{"formula": "NiPt2Zn3Sn3", "sg": "I-4m2, #119", "xc": "r2SCAN", "spectral bandwidth of optical hyperbolicity [eV]": 0.00, "C*ab": 15, "CIE L*": 79, "CIELAB a*": 7, "CIELAB yellow-blue coordinate b*": 13, "minimum plasma frequency over polarization directions [eV]": 6.27}
{"formula": "SrGeI4", "sg": "P21/m", "xc": "r2SCAN+rVV10", "magnetic moment per atom [Bohr magnetons per atom]": 0.0}
{"formula": "ZrGa3", "sg": "Pm-3m", "xc": "PBEsol", "resistivity of a square wire of width 8 nm at 300 K [uOhm cm]": 21.9}
{"formula": "Li2Ga3", "sg": "P4/mbm", "case": "wavelength: 300, thickness: 10", "xc": "PBEsol", "minimum plasma frequency over polarization directions [eV]": 6.33, "principal plasma energy ratio ħω_p,mid/ħω_p,max": 0.81, "reflectance (300 nm) [%]": 65, "plasmonic figure of merit −ε′/ε″ at 300 nm": 1.84, "CIE L*": 91, "CIELAB a*": -1}
{"formula": "AcTe3", "sg": "Cmcm, #63", "xc": "r2SCAN+rVV10, from the optical spectrum", "plasma frequency of the conduction electrons [eV]": 5.71}
{"formula": "Tl3Sb", "sg": "R-3c, #167", "xc": "r2SCAN", "formation energy per atom [eV/atom]": 0.0}
{"formula": "BaHf(BO3)2", "sg": "R-3, #148", "xc": "r2SCAN+rVV10", "magnetic moment per atom [Bohr magnetons per atom]": 0.0}
{"formula": "KLaTe2", "sg": "R-3m, #166", "xc": "HSE06", "computed VBM–CBM gap [eV]": 2.2}
{"formula": "Zr5Ir3H", "sg": "P63/mcm", "xc": "r2SCAN", "formation energy per atom [eV/atom]": -0.8}
{"formula": "PON", "sg": "P212121", "xc": "HSE06", "computed VBM–CBM gap [eV]": 6.0}
{"formula": "SrSnGe", "sg": "Cmcm", "xc": "r2SCAN", "crystal density [g/cc]": 5.21, "E_compound − E_competing phases [meV per atom]": 139, "E_coh per atom [eV/atom]": 3.43, "total DOS at the Fermi energy [per eV per atom]": 0.51}
{"formula": "Na7S2Cl3", "sg": "P3m1, #156", "xc": "r2SCAN+rVV10", "volume per atom [Å³ per atom]": 25}
{"formula": "In3SiTe2", "sg": "P-3m1, #164", "xc": "r2SCAN", "formation energy per atom [eV/atom]": -0.1}
{"formula": "Ba2ZrSe4", "sg": "I4/mmm, #139", "xc": "r2SCAN+rVV10", "formation energy per atom [eV/atom]": -2.0}
{"formula": "PrAgSb2", "sg": "P4/nmm, #129", "xc": "r2SCAN", "remark": "4f moments left out", "magnetic moment per atom [Bohr magnetons per atom]": 0.0}
{"formula": "1T-NiTe2", "sg": "P-3m1, #164", "xc": "r2SCAN+rVV10", "flat-surface absorptance averaged over the solar spectrum [%]": 33, "plasmonic figure of merit −ε′/ε″ at 633 nm": 0.60, "reflectance (633 nm) [%]": 70, "light transmittance τv of a layer of thickness 10 nm under daylight illumination [%]": 25, "polarization contrast in reflectance at 633 nm [points]": 4, "⟨ε2^inter⟩ (λ = 800–2500 nm)": 42.2}
{"formula": "Sr2AsCl", "sg": "C2/c, #15", "xc": "r2SCAN", "computed Kane parameter Ep for the transition across the lowest direct bandgap [eV]": 0.00, "computed blueshift of the optical absorption onset from the electronic band gap [eV]": 0.11}
{"formula": "Na2BaNb2O7", "sg": "I4/mmm, #139", "xc": "r2SCAN", "crystal density [g/cc]": 4.88, "E_compound − E_competing phases [meV per atom]": 27, "E_coh per atom [eV/atom]": 5.90}
{"formula": "In2MoS2", "sg": "P-6m2, #187", "xc": "r2SCAN+rVV10", "spin polarization of the current (negative for minority spin) [%]": 0.0, "rms Fermi velocity [10⁵ m/s]": 10.10, "lowest plasma frequency ωp along any direction [eV]": 0.49, "ρ × λ [10⁻¹⁶ Ω m²]": 22.8, "ρ × λ (best axis) [10⁻¹⁶ Ω m²]": 15.3, "resistivity–mean free path product along the least favorable axis [10⁻¹⁶ Ω m²]": 799.6}
{"formula": "GaPO4", "sg": "I-4, #82", "xc": "r2SCAN+rVV10, for one domain at 0 K", "magnitude of the longitudinal piezoelectric coefficient d33 along c [pC/N]": 0.0}
{"formula": "NaPd", "sg": "Pm-3m, #221", "xc": "r2SCAN", "magnetic moment per atom [Bohr magnetons per atom]": 0.0}
{"formula": "Nb3GaB5", "sg": "P-62m", "xc": "r2SCAN, from the optical spectrum", "plasma frequency of the conduction electrons [eV]": 5.40}
{"formula": "Li7NBr4", "sg": "Imm2, #44", "xc": "r2SCAN+rVV10", "crystal density [g/cc]": 2.87, "E_compound − E_competing phases [meV per atom]": 24, "E_coh per atom [eV/atom]": 3.14}
{"formula": "Ag2S", "sg": "Cmcm, #63", "xc": "r2SCAN+rVV10", "largest principal effective mass of holes [m_0]": 2.771, "VB1–VB2 splitting at the VBM [eV]": 0.67, "limited electron DOS mass [m_0]": 0.43, "measured": "Ag2S (α, acanthite, P21/c): hole mass 1.096 m_e (polycrystal)"}